Simulation summary

formula, space group, case, theory, remark, result
monoclinic Ga2O3, -, "Li_Ga–Si_Ga center, charge 0, spin 1/2, on the Ga site with 4 O at a mean 1.84 Å and the Ga site with 4 O at a mean 1.84 Å, about C1 symmetry, nucleus: Ga with 4 O at 1.83 to 1.86 Å, 3.3 Å from the atom with the most spin", HSE06, the isotropic part lacks core polarization, principal ⁶⁹Ga hyperfine value (smallest in size) -13.1 MHz; principal ⁶⁹Ga hyperfine value (middle in size) -14.4 MHz; principal ⁶⁹Ga hyperfine value (largest in size) -14.6 MHz
"Si(100)-(2×1), with one OH and one H on each dimer, and every OH on the same side of the row", -, -, HSE06+D3(BJ)//r2SCAN+rVV10, "a thin slab's edges, which may be those of its other face", valence band maximum relative to the vacuum level -5.15 eV; conduction band minimum relative to the vacuum level -3.41 eV
Y3Al5O12 garnet, -, "Au_Al center, substitutional on Wyckoff letter d (multiplicity 24), surrounded by 4 oxygen atoms averaging 1.77 Å away", r2SCAN with HSE06 band edges, a charge may not be stable; the carriers may be the host's own, highest stable charge 3 e
Rh(EtCp)(chd) adsorbed on Rh(211) precovered with 7.9 NH per nm², -, "1.78 nm² cell, chd: 1,3-cyclohexadiene", rev-vdW-DF2, -, longest C-C bond length within the adsorbate 1.54 Å; longest Rh-C bond length within the adsorbate 2.32 Å
second intermediate in the aqueous cleavage of the Si-Si bond of SiH2(SiH3)-SiH3 (a cluster model of silicon) by OH⁻, -, "6 further explicit waters, etchant at 1 mol/L, associative path; at this point: with the bond broken and a new group on the center", ωB97M-V/SMD//B3LYP-D4, -, intrinsic atomic orbital charge on the central Si 0.84 e; intrinsic atomic orbital charge on the leaving Si -0.21 e; Si-O Wiberg bond order (new bond) 0.75
HfC, "Fm-3m, cubic", "Re dissolved, chemical potentials bounded by the elemental phases or spontaneous vacancy formation, competing compounds not considered", r2SCAN, not checked against measurements, "equilibrium activation energy of diffusion as an interstitial, from its most stable site (Hf-rich) 8.07 eV; equilibrium activation energy of diffusion as an interstitial, from its most stable site (C-rich) 9.52 eV"
HfS2 (P-3m1) with 11.1% of the Hf sites occupied by Re (1.7×10²¹ cm⁻³), -, "layered bulk, neutral dopants in a periodic supercell, undoped r2SCAN+rVV10 lattice parameters, without SOC", LAK on r2SCAN+rVV10 geometries, not checked against measurements; other states lie between the host-like edges, theoretical change in the band gap on doping (between the host-like band edges) 0.022 eV
extra iridium atom in porous organosilicate glass (SiCOH) with a 2:3 methyl-to-Si ratio, -, "total charge 0, sample mean over the set of cells", HSE06 on r2SCAN geometries, not checked against measurements; the glass is a bond-switching model; a saddle is unconfirmed, barrier to migrate 10 Å from its lowest site 2.01 eV
an extra Ir atom in amorphous ZnSnO3, -, "charge +3, mean over cells' lowest sites", r2SCAN, this method missed its lab check; a learned potential made the glass, distance from Ir to its nearest atom 1.94 Å
"SiH2Cl2* → SiH2Cl* + Cl*, Ni/Si-terminated NiSi(111), 0.6 iPr-dad nm⁻² precoverage", -, "1.54 nm² cell, iPr-dad: 1,4-diisopropyl-1,4-diazabutadiene", RPBE//rev-vdW-DF2, not checked against measurements, reaction energy (each species adsorbed separately) -1.19 eV
non-crystalline Ga-Zn oxide of metal composition Ga:Zn = 1:1, -, "O atom (neighbours Ga at 1.91 Å (which has 4 O), Zn at 1.92 Å (4 O), Zn at 1.98 Å (4 O), Zn at 2.17 Å (4 O); 3.84 Å from the defect) at an O vacancy (charge 0; the missing O was bonded to 2 Ga and 1 Zn; nearest metals Ga at 1.5 Å, Ga at 1.7 Å, Ga at 3.5 Å, Ga at 3.6 Å and Zn at 3.6 Å), smeared by 1 eV, energy axis anchored to the peak position measured for ZnO", r2SCAN with a full core hole, not checked against measurements; a learned potential made the glass; includes a lasting rearrangement of the glass, peak cross-section of the O K-edge absorption (1st of 2 peaks) 1.10 Mb; peak cross-section of the O K-edge absorption (2nd of 2 peaks) 0.39 Mb
non-crystalline In-Zn oxide of metal composition In:Zn = 2:1, -, "O atom (neighbours In at 2.04 Å (which has 5 O), In at 2.12 Å (6 O), In at 2.30 Å (6 O), In at 2.42 Å (6 O)), defect-free, melt-quenched sample 2, broadened by 1 eV, energy scale aligned to the experimental peak of ZnO", LAK with a full core hole on r2SCAN geometries, such values missed their lab check; a learned potential made the glass, onset of the O K-edge absorption (where the cross-section reaches 0.25 Mb) 531.42 eV; centroid of the O K-edge absorption (over 528 to 548 eV) 538.28 eV; peak energy of the O K-edge absorption (1st of 3 peaks) 533.2 eV; peak energy of the O K-edge absorption (2nd of 3 peaks) 536.8 eV; peak energy of the O K-edge absorption (3rd of 3 peaks) 539.1 eV
amorphous InGaZnO4 generated with a cooling rate of 3 K/ps, -, "O atom (bonded to 2 In and 1 Ga; 2.74 Å from the defect) at an O vacancy holding one H (charge +1; as H on metal; the missing O was bonded to 2 In and 2 Zn; nearest metals Zn at 1.9 Å, In at 2.0 Å, Zn at 2.3 Å, In at 2.4 Å and Ga at 3.4 Å)", HSE06 on r2SCAN geometries, "such values missed their lab check; a learned potential made the glass; the sign means little, as η is near 1", quadrupole coupling C_Q of ¹⁷O 3.49 MHz
clean amorphous Al2O3 surface, -, "one impact of a neutral 35 eV Ar atom, perpendicular incidence, aimed at a spot 0.1 Å from the uppermost Al, trajectory missing an Al 0.5 Å below the top by 0.10 Å and an O at the top by 1.69 Å, substrate temperature 0 K, depths below the highest host atom, negative above it", r2SCAN molecular dynamics, "one trajectory, not a mean; a learned potential made the glass", gain in potential energy (at 1 fs) -0.03 eV; gain in potential energy (at 6 fs) -0.03 eV; gain in potential energy (at 11 fs) 0.24 eV; gain in potential energy (at 16 fs) 2.47 eV; gain in potential energy (at 22.3 fs) 17.67 eV; gain in potential energy (at 46.6 fs) 17.01 eV
short-circuited Ru(0001)/HfO2(111)/Ru(0001) capacitor with a polar Pca2_1 film, -, "6 cation planes thick, hcp Ru strained to fit the film, abrupt single-domain model, polarization counted from cubic fluorite, with 1/2 F added for each outermost cation at its top interface, at the bottom electrode", PBEsol on r2SCAN+rVV10 geometries, the same calculation in r2SCAN+rVV10 missed its lab check; includes any change in the interface's bonding, change in the electron barrier on polarization switching (pointing away from the electrode minus toward it) -0.16 eV
the reaction CH3Br* → CH3* + Br* on W(110), -, -, rev-vdW-DF2, -, C-Br distance in the transition state (breaking bond) 2.53 Å; magnitude of the transition state's imaginary frequency (rigid slab) 170 cm-1; net Bader charge on the adsorbate in the transition state -0.40 e; zero-point correction to the forward barrier -0.08 eV
ordered Ga0.875Al0.125As, "F-43m, cubic", "Mo_Al center, alloy with ordered site occupancies", DD-RSH-CAM, -, highest stable charge 1 e; lowest stable charge -1 e
interstitial N near the interface of Si4O5N2 on Si(001), -, "1.5 Å into the Si from interface 2, bonded to 3 Si at charge +1, bonded to 2 Si at charge -1", TASK, one site in one model; shallow levels aren't counted; includes a wider rearrangement of the stack; its rebonding leaves an atom further out short of a bond; the defect moves or rebonds away from this site, stable charge with the Fermi level at the VBM of Si 1 e; stable charge with the Fermi level at the CBM of Si -1 e
2H-WSe2, "P63/mmc, hexagonal", "N_Se–N_Se center, 2H polytype, at the measured lattice, charge 0, Cs symmetry, local vibrational mode: the 3rd highest of 8, shared by the defect's N and N", r2SCAN, -, isotope shift of the harmonic wavenumber (¹⁵N in place of ¹⁴N at both of the defect's N) -19.2 cm-1
hydroxylated monoclinic HfO2(-111) with terminal and bridging OH densities of 2.3 and 2.3 nm⁻² respectively, -, "band of the umbrella of CH3 bonded to C (2 modes per cell) at the reacting site after the step O-H* + GaEt3 → O-GaEt2* + C2H6, computational cell 1.3 nm² in area", rev-vdW-DF2, not checked against measurements; the product may have lower forms, "infrared intensity (per cell, field normal to the surface) 0.5 km/mol"
H interstitial near the amorphous HfO2/amorphous SiO2 interface, -, "d = 0.1 Å from interface 1 into a-HfO2, bonding: 1 O (q = +1), 1 Si (q = -1)", r2SCAN, one site in one model; includes a wider rearrangement of the stack; not converged with the cell's size; the same calculation in HSE06 missed its lab check, transition level above valence band of amorphous HfO2 (+1/-1) 2.68 eV
amorphous SiOₓ with x = 1.5 (modelled as Si44O66), -, "one Ar atom, at one cell's bottleneck, in a ring of 7 Si and 5 O atoms, centred 1.96 Å from the nearest atom of the undisturbed glass, closest contact Ar to O 2.54 Å, at the transition state", r2SCAN+rVV10, the glass is a bond-switching model, Bader charge of Ar -0.02 e; largest displacement of an atom of the glass 0.64 Å; strain energy of the glass 0.79 eV
Zn diffusion along the Σ9 (114)[1-10] symmetric tilt grain boundary in bcc Mo, -, -, RPBE, the same calculation in r2SCAN missed its lab check, segregation energy from its most stable site in bulk Mo (negative if bound) -0.56 eV
V2AlC, "P63/mmc, hexagonal", Pt_C center, RPBE on r2SCAN geometries, not checked against measurements, solution energy (against bulk Pt and diamond) 5.11 eV
gaseous Rh(MeCp)(C2H4)2, -, name: bis(ethylene)(methylcyclopentadienyl)rhodium, binary-encounter-Bethe (BEB) theory on G0W0 levels//ωB97X-D3(BJ), not checked against measurements, peak total electron-impact ionization cross section 34.8 Å²; electron energy at the peak of the ionization cross section 71 eV
amorphous In-Ga-Zn-O (In:Ga:Zn = 1:1:4), -, "O atom (bonded to 1 In, 1 Ga and 2 Zn; 3.71 Å from the defect) at an O vacancy with one H 3.0 Å away (charge -1; as H on metal; the missing O was bonded to 1 In and 2 Zn; the metals nearest to the vacant site are In at 1.5 Å, Zn at 1.7 Å, Zn at 2.6 Å, Ga at 3.1 Å and Zn at 3.1 Å)", HSE06 on r2SCAN geometries, "such values missed their lab check; a learned potential made the glass; metals trap two of the electrons, and in HSE06 such forms are almost never as stable as charge +1; the sign means little, as η is near 1", quadrupole coupling C_Q of ¹⁷O -2.99 MHz
"rearranged form of fluorinated wurtzite ZnO(10-10), with F", -, "recoil ejection of O from the surface, O atom held by 3 O-Zn bonds to the surface, 1.73 Å below the outermost atom, recoil direction 50° from the outward normal with random open azimuth, 1.34 nm² cell, 0 K", PBEsol on r2SCAN geometries, not checked against measurements, frozen-atom removal energy (to take neutral O far away with every atom frozen) 6.89 eV
(111) CdF2, -, "ligand transfer F* + AlCl(CH3)2 → Cl* + AlF(CH3)2, which hands Cl to a top Cd atom (originally bonded to 7 F), periodic surface cell, 1.50 nm² in area", r2SCAN+rVV10, -, zero-point correction to the adsorption energy before reaction 0.05 eV; zero-point correction to the reaction energy (from the separated reactants to the separated products) 0.01 eV
fifth intermediate in the aqueous cleavage of the Si-N bond of Si(NHSiH3)(NH2)2-NHSiH3 (a cluster model of silicon nitride) by water, -, "3 further explicit waters, in pure water, associative path; at this point: adduct", ωB97M-V/SMD//B3LYP-D4, -, Si-N Wiberg bond order (bond to the leaving group) 0.34; intrinsic atomic orbital charge on the central Si 1.72 e; intrinsic atomic orbital charge on the leaving N -0.94 e; Si-O Wiberg bond order (new bond) 0.88
amorphous SiO2 surface at a coverage of 4.1 F atoms per nm², -, "O atom (bonded to C and Hf; one of 3 alike) of intact adsorbed Hf(OMe)4, θ = 0.69 nm⁻²", HSE06 ΔSCF on r2SCAN+rVV10 geometries, "not checked against measurements; one small patch, and a learned potential made the glass; the surface is metastable, as it has a lower form; at best metastable, as a reacted form is lower", core-level O 1s binding-energy shift (relative to O bonded to C and Hf in gaseous Hf(OMe)4) 0.69 eV
Al-terminated NiAl(100) with O at the transition state for inward diffusion, -, "O adlayer at 10.6 atoms nm⁻², 7 per cell, its weakest-bound atom between the most stable site no deeper than 2.15 Å and the most stable site 2.15–4.3 Å deep, other adatoms left on the surface", rev-vdW-DF2, "the layer reconstructs the surface, and other reconstructions may be lower; a whole plane shifted sideways, so it may depend on the slab's size; the saddle leads to a state with a displaced host atom", "largest displacement of a host atom (in the cell, from all its O atoms together) 2.00 Å; strain energy of the host lattice (in the cell, from all its O atoms together) 4.20 eV"
C on Si's site near the interface of nitrided SiO2 on the polar faces of 4H-SiC, -, "3.9 Å into the 4H-SiC from interface 2, the C face, (000-1), of 4H-SiC against nitrided SiO2, at a site bonded to 4 C", TASK, one site in one model; one charge is only metastable; the same calculation in HSE06 missed its lab check, transition level above valence band of 4H-SiC (+1/0) -0.50 eV; transition level above valence band of 4H-SiC (0/-1) 3.23 eV